Crystal  Symmetry  Theory  Bulk modulus [GPa]
ReB4  #194  RPBE, Reuss's bound, as under hydrostatic pressure  291